Simulation summary

- Mg3 N4 Sc2 [P-3m1, trigonal]: r2SCAN meta-GGA net magnetic moment 0.00 μB per atom
- La3 N10 Sr2 Ti2 V2 [I4/mmm, tetragonal]: r2SCAN meta-GGA net magnetic moment 0.00 μB per atom
- Au1 K1 Se2 [P4/mbm, tetragonal]: AFQMC on cohesion (with the RPA's size correction) cohesive energy by AFQMC 3.04 eV per atom, share of the cohesive energy that comes from correlation 57 %
- Co3 Cu1 Ga2 Ti2 [P42/mcm, tetragonal]: r2SCAN meta-GGA largest atomic moment 1.26 μB, magnetisation 0.36 T, size of the spin polarisation at Fermi level 30 %, lead of parallel spins over the best other order 8.2 meV per magnetic atom
- Cr2 Ge1 Mn1 [Cmcm, orthorhombic]: r2SCAN meta-GGA net magnetic moment 0.93 μB per atom
- Co4 Si3 [P21, monoclinic]: r2SCAN meta-GGA volume 10.7 Å³ per atom
- N4 Sr2 Ti1 V1 [P4/nmm, tetragonal]: PBEsol+DMFT at 600 K, paramagnetic mass enhancement by DMFT 3.53, electronic heat capacity coefficient γ by DMFT, per formula unit 31.4 mJ/(mol K²), largest instantaneous local moment along one axis by DMFT 1.70 μB, paramagnet's largest lasting local moment along one axis by DMFT 0.85 μB, paramagnet's gap by DMFT 0.0 eV
- Cu1 N1 O6 W1 [P21/c, monoclinic]: r2SCAN+rVV10 volume 11.3 Å³ per atom
- CaCu3Al2Os2O12 [Pn-3], no spin: r2SCAN+U computed band gap 0.00 eV
- Bi1 Cr3 Zr2 [P21/m, monoclinic]: r2SCAN meta-GGA net magnetic moment 0.00 μB per atom
- ScTiTa2B8 [Pmmm], (102) surface: r2SCAN meta-GGA surface energy 2.83 J/m²
- Be1 N2 Si1 [Cm, monoclinic]: r2SCAN meta-GGA formation energy -1.36 eV per atom
- CaMgMnN2 [P3m1]: r2SCAN meta-GGA density 3.78 g/cm³, energy above competing phases 76 meV/atom, cohesive energy 4.14 eV/atom
- In1 Mn1 [P4/mmm, tetragonal]: r2SCAN meta-GGA largest atomic moment 3.84 μB, magnetisation 0.00 T, size of the spin polarisation at Fermi level 0.00 %, lead of parallel spins over the best other order -76.6 meV per magnetic atom
- (0001) Mn1 Sn4 Ti1 surface [P6222, hexagonal]: r2SCAN meta-GGA surface energy 0.74 J/m²
- Al1 Cu2 Ta1 [P4/nmm, tetragonal]: r2SCAN meta-GGA formation energy -0.14 eV per atom